In6GaN7 in R3, +1.2% uniaxial strain along [1-100]
functional: r2SCAN
lattice constant c: 8.526 Å
density: 6.755 g/cm^3
mean nearest-neighbour distance: 2.092 Å
d_min(Ga–first shell): 1.974 Å
maximum distance from Ga to its first-shell neighbors: 1.983 Å
mean ε_trans: -0.372 %